Ni₂PdGe [I4/mcm] / r2SCAN / energy of formation: -0.23 eV/atom